Computed values

Calculations on Zr2BiLiSe6 in Pmm2 (at 0.5 GPa) with DFT (LDA) (remark: doubtful: the gap is so narrow that the bands may be inverted) yield a mh* (harmonic average over directions) of 0.595 m₀.
Calculations on wurtzite SnC in P63mc (+1.5% biaxial strain in the (0001) plane, other dimensions held) with optB88-vdW yield a mh* (harmonic average over directions) of 0.141 m₀, an E(ε) − E(0) of 6.904 meV atom⁻¹ and an average in-plane stress (tensile positive) of 4.098 GPa.
Calculations on Sc2AsPO8 in I-4m2 with mBJ yield a mh* (harmonic average over directions) of 4.059 m₀.
With DFT (LDA), we obtain for Sn5MgO6 in P4mm (+0.8% biaxial strain in the (001) plane) a mh* (harmonic average over directions) of 1.531 m₀, an E(ε) − E(0) of 1.149 meV atom⁻¹ and an average in-plane stress (tensile positive) of 1.358 GPa.